Computed values

- Al₃Ag₂IrHf₃ in P-62m, at 12 GPa: PBEsol reflectance at 589 nm 50.06 %, refractive index n (λ = 589 nm) 2.875, extinction coefficient at 589 nm 2.831, refractive index n (λ = 193 nm) 1.712, extinction coefficient at 193 nm 2.243
- Al₄Te₂SeS in R3m: rVV10 lowest Γ-point phonon frequency excluding acoustic modes (imaginary reported as negative) 21.92 cm⁻¹
- Sn₃GeTe₄ in Fmmm: PBEsol cell volume per atom 29.6 Å^3/atom
- Au₇PdNi in P-31m: PBEsol cell volume per atom 16.0 Å^3/atom
- wurtzite CdO, -2% uniaxial strain along [11-20]: HSE06 computed bandgap 1.09 eV [expt.: unstrained CdO (Fm-3m): optical gap 2.3 eV]
- MoZr₃CN₃ in P4/mmm: MS-PBEl computed bandgap 0.00 eV
- AlGa₅P₄As₂ in Cm: r2SCAN hole eff. mass (directional harmonic avg.) 0.231 m_e
- HfWNb₂O₈ in Cmmm: HSE06 cell volume per atom 11.8 Å^3/atom